First-principles data

r2SCAN run on 4H-ZnS (space group P63mc), partner: Ag(001) finished: work of adhesion W_ad on Ag(001) (r2SCAN) = 0.39 J/m^2, r2SCAN wetting ratio with Ag(001) = 0.20, r²SCAN-calculated excess energy per unit area of the interface with Ag(001) = 1.13 J/m^2